an O dangling bond (backed by one Hf) near the interface of amorphous HfO2 on monolayer WS2, 2.0 Å into the amorphous HfO2 from interface 1 by HSE06+D3(BJ) (remark: one site in one model; this method missed its lab check) -> E(+1/-1) − Ev, 1L-WS2 0.44 eV, transition level below conduction band of monolayer WS2 (+1/-1) 1.63 eV, (+1/-1) charge transition level above the a-HfO2 VBM 1.71 eV, (+1/-1) charge transition level below the CBM of amorphous HfO2 3.84 eV